{"formula": "C2 Si1 V4", "sg": "Cmcm", "case": "dilute limit of Pd doping", "xc": "r2SCAN", "heat of solution of Pd [eV]": 0.00, "heat of solution of Pd at saturation [eV]": 0.48, "change of volume by one atom of Pd [Å³]": 4.3}
{"formula": "N6 Ta5", "sg": "P63/mcm", "case": "dilute limit of Pd doping", "xc": "r2SCAN", "heat of solution of Pd [eV]": 1.45, "heat of solution of Pd at saturation [eV]": 1.60, "change of volume by one atom of Pd [Å³]": 3.7}
{"formula": "TaNb8", "sg": "I4/mmm", "case": "dilute Pd solute", "xc": "r2SCAN", "heat of solution of Pd [eV]": -0.87, "heat of solution of Pd at saturation [eV]": 0.12, "change of volume by one atom of Pd [Å³]": -4.3}